Compound  Space group  Case  Functional  Remark  Result
brookite TiO2 with 1 Al for Ti and 1 Cl for O in 8 formula units  -  lowest arrangement found, stress-free  r²SCAN+rVV10  this method missed its lab check; these methods wrongly put other TiO2 phases below rutile; the brookite cell's phonons weren't tested  ΔE_tot w.r.t. the rutile-type phase -20.9 meV per formula unit
RhAl-on-RhAl(110) thermal ALD (Al/Rh-terminated starting surface, Rh(CH₂CHCH₂)₃ pulse, then AlI₃ pulse, then H₂ pulse)  -  doses: 10 Pa for 2 s then 100 Pa for 10 s then 100 Pa for 10 s, with 5 s purges  a mean-field microkinetic model on r²SCAN+rVV10//rev-vdW-DF2 (worse than guessing on published processes)  this model missed its lab check; the model has no sink for the precursor's carbon, so any that stays limits growth; self-limited growth, off the film's composition; not yet steady  net Al atom uptake per ALD cycle at 100 °C 0.00 atoms/nm²; net Rh atom uptake per ALD cycle at 100 °C 0.18 atoms/nm²
Pd3B  Pnma  r2SCAN structure, axes c < a < b  DFT-HSE06  -  average carrier speed at the Fermi level 6.77 ×10⁵ m/s
the gas-phase reaction SiH3(SiMe3) → SiH3 + SiMe3  -  -  r²SCAN-D4//PBE0-D3(BJ)  -  BDE at 298 K 303.3 kJ mol⁻¹
gas-phase dissociative ionization e⁻ + MoCl3(NMe2) → MoCl3 + NMe2⁺ + 2 e⁻  -  -  ωB97M-V//ωB97X-D3(BJ)  not checked against measurements; a ground state's spin is unsure; the ion is taken intact, though it has a lower isomer  thermochemical threshold E_th(0 K) 11.59 eV
EtSH adsorbed on hydroxylated monoclinic HfO2(-111), with 2.3 terminal OH and 2.3 bridging OH per nm²  -  coverage 0.76 per nm², intact  r²SCAN+rVV10  not checked against measurements  E_slab+ads − E_slab − E_ads,free -1.12 eV
gas-phase dissociation ZnEt2(SMe2)⁺ → ZnEt2 + Me2S⁺  -  -  ωB97M-V//ωB97X-D3(BJ)  not checked against measurements  fragmentation energy at 0 K 1.63 eV
wurtzite GaN with 16.7% B on the cation sublattice  -  stress-free, one quasi-random Ga40B8N48 cell  r²SCAN+rVV10  -  effective coordination number of Ga 4.0; mean interatomic distance from Ga to its bonded neighbors 1.934 Å; effective coordination number of B 3.8; mean interatomic distance from B to its bonded neighbors 1.625 Å; effective coordination number of N 3.4; mean interatomic distance from N to its bonded neighbors 1.828 Å